Simulation summary

An O atom (neighbours Zn at 1.87 Å (which has 4 O), Zn at 1.93 Å (4 O), In at 2.09 Å (6 O); 2.57 Å from the defect) at interstitial H (charge 0; as H on metal; nearest metals Zn at 1.7 Å, Zn at 1.9 Å, In at 2.7 Å, Ga at 2.9 Å and Ga at 3.1 Å) in amorphous InGaZnO4 (cooled at 270 K/ps) was studied in LAK on r2SCAN geometries (remark: a learned potential made the glass; the structure isn't a minimum in HSE06; this form is never the stable one in HSE06), where its site-projected s spin magnetisation (PAW sphere) equals 0.003 electrons and its atomic p spin population (PAW sphere) equals 0.107 electrons.